DFT results

We ran hybrid DFT (HSE06) on Cs2SrSnTe4 in I-42m and found that its ρ is 4.653 g/cm³, its average distance from each atom to its closest neighbor is 3.102 Å, its cell parameter a is 9.297 Å, its c-axis length is 8.113 Å and its average Cs-site bond length (14 nearest neighbors) is 4.205 Å.
When VTi3Si2Ge2 in Pm is calculated with DFT (r2SCAN), the ρ is 5.500 g/cm³, the average distance from each atom to its closest neighbor is 2.489 Å, the cell parameter a is 5.005 Å, the b is 3.612 Å, the c-axis length is 7.058 Å and the β (conventional cell) is 110.4 deg.